Relaxed structures from a DFT study of the reaction C2H5* → C2H5(g) (desorption of a radical) at a surface In atom on otherwise clean InP(111)A-2×2

They can include metastable forms and reference structures, such as a clean host or a free molecule. Learned potentials proposed many of the starting structures, and made any amorphous part.

A slab (C2H14In45P48, net moment 1 μB), relaxed in r2SCAN+rVV10 with the first 33 atoms held:
109
Lattice="14.4172 0 0 7.2086 12.4857 0 0 0 30" pbc="T T F"
H 7.209 0 6
H 3.604 2.081 6
H 10.813 2.081 6
H 14.417 4.162 6
H 3.604 6.243 6
H 10.813 6.243 6
H 7.209 8.324 6
H 10.813 10.405 6
H 18.022 10.405 6
P 0 0 7.43
P 7.209 0 7.43
P 3.604 2.081 7.43
P 10.813 2.081 7.43
P 7.209 4.162 7.43
P 14.417 4.162 7.43
P 3.604 6.243 7.43
P 10.813 6.243 7.43
P 7.209 8.324 7.43
P 14.417 8.324 7.43
P 10.813 10.405 7.43
P 18.022 10.405 7.43
In 2.403 0 8.28
In 9.611 0 8.28
In 6.007 2.081 8.28
In 13.216 2.081 8.28
In 2.403 4.162 8.28
In 9.611 4.162 8.28
In 6.007 6.243 8.28
In 13.216 6.243 8.28
In 9.611 8.324 8.28
In 16.82 8.324 8.28
In 6.007 10.405 8.28
In 13.216 10.405 8.28
P 9.611 0.002 10.798
P 5.977 2.034 10.834
P 13.191 2.128 10.829
P 2.405 4.162 10.798
P 9.671 4.162 10.833
P 13.191 6.197 10.829
P 5.978 6.29 10.835
P 9.611 8.323 10.798
P 16.877 8.326 10.834
P 20.396 10.358 10.833
P 13.187 10.451 10.834
P 9.669 12.484 10.834
In 12.036 0.002 11.632
In 1.193 2.062 11.63
In 8.398 2.102 11.633
In 4.827 4.162 11.646
In 8.399 6.223 11.633
In 15.61 6.262 11.63
In 12.035 8.322 11.636
In 8.398 10.422 11.634
In 15.607 10.388 11.634
In 4.808 -0.001 11.811
In 12.021 4.162 11.803
In 4.808 8.324 11.81
P 11.994 0.027 14.182
P 1.212 2.087 14.185
P 8.414 2.074 14.185
P 4.804 4.163 14.199
P 15.626 6.237 14.184
P 8.416 6.251 14.185
P 11.991 8.296 14.187
P 8.413 10.391 14.189
P 15.621 10.418 14.189
P 12.034 4.163 14.322
P 19.223 8.33 14.336
P 12.014 12.48 14.337
In 14.41 -0.001 14.995
In 7.229 4.163 15.034
In 14.408 8.324 14.997
In 7.251 0.009 15.139
In 3.587 2.117 15.136
In 10.78 2.083 15.144
In 14.472 4.161 15.132
In 18 6.209 15.133
In 7.251 8.315 15.138
In 10.796 10.351 15.12
In 18.006 10.459 15.116
In 10.778 6.238 15.155
P 7.19 4.167 17.598
P 14.421 8.339 17.602
P 7.217 12.467 17.601
P 7.498 0.023 17.722
P 10.7 1.954 17.679
P 3.433 2.307 17.721
P 14.756 4.156 17.711
P 17.84 6.022 17.717
P 10.7 6.375 17.693
P 7.492 8.3 17.723
P 10.675 10.107 17.705
P 17.886 10.71 17.701
In 5.908 1.962 17.813
In 13.16 2.226 17.801
In 13.161 6.087 17.806
In 5.894 6.369 17.804
In 16.995 8.37 17.782
In 5.921 10.24 17.787
In 13.129 10.572 17.789
In 9.793 12.449 17.784
In 9.649 4.175 18.526
H 7.518 2.893 20.627
H 8.94 1.857 20.669
C 9.395 3.989 20.693
C 8.523 2.793 21.052
H 10.392 3.897 21.133
H 8.964 4.924 21.06
H 8.4 2.679 22.134
